First-principles data

| Compound | Space group | System | Theory | Remark | Energy of formation [eV] |
|---|---|---|---|---|---|
| Ti2In | P6_3/mmc | neutral interstitial O (O_i), supercell size: 36 atoms, reference: pure elements | GGA-PBEsol | doubtful: the cell, or its vacuum, may be too small for this result | -4.6 |
| Cs2MoCl4I2 | I4/mmm | neutral Cl monovacancy (V_Cl), supercell size: 36 atoms, reference: pure elements | r2SCAN+rVV10 | doubtful: it includes the strain energy of another functional's geometry | 1.9 |
| PtCu3 | C2/m | neutral Cu vacancy (site 2 of 3), 32-atom cell, Cu-rich | SOGGA | doubtful: it includes the strain energy of another functional's geometry | 1.7 |
| La3Rh4Ga2 | C2/m | neutral Rh monovacancy (V_Rh) (next to 3 Ga, 4 La and 3 Rh), supercell size: 27 atoms, reference: pure elements | r2SCAN+SOC | doubtful: it includes the strain energy of another functional's geometry | 1.3 |